{"compound": "freestanding HfO2 membrane with (101) faces and 4 cation layers, derived from the polar oIII polymorph (Pca2_1)", "system": "polar axis c, bare", "method": "r²SCAN+rVV10", "remark": "not checked against measurements", "cation sublattice layer spacing L1–L2 (L1 at the positive face of the polarization P) [Å]": 1.323, "cation sublattice layer spacing L2–L3 (L1 at the positive face of the polarization P) [Å]": 2.119, "cation sublattice layer spacing L3–L4 (L1 at the positive face of the polarization P) [Å]": 1.531}
{"compound": "a free-standing (101) film of 6 cation layers cut from polar orthorhombic (Pca21) Hf0.5Zr0.5O2", "system": "polar axis c, Hf and Zr in alternate planes, bare", "method": "r²SCAN+rVV10", "remark": "not checked against measurements", "cation sublattice layer spacing L1–L2 (L1 at the positive face of the polarization P) [Å]": 1.721, "cation sublattice layer spacing L2–L3 (L1 at the positive face of the polarization P) [Å]": 1.907, "cation sublattice layer spacing L3–L4 (L1 at the positive face of the polarization P) [Å]": 1.984, "cation sublattice layer spacing L4–L5 (L1 at the positive face of the polarization P) [Å]": 1.921, "cation sublattice layer spacing L5–L6 (L1 at the positive face of the polarization P) [Å]": 1.623}
{"compound": "a free-standing (010) film of 6 cation layers cut from monoclinic (P21/c) ZrO2", "system": "with 4 H2O taken up on each face per 27 Å² cell", "method": "r²SCAN+rVV10", "remark": "not checked against measurements", "interlayer spacing between cation layers 1 and 2 (numbered from the surface, averaged over both faces) [Å]": 2.626, "interlayer spacing between cation layers 2 and 3 (numbered from the surface, averaged over both faces) [Å]": 2.619, "interlayer spacing between cation layers 3 and 4 (numbered from the surface, averaged over both faces) [Å]": 2.617}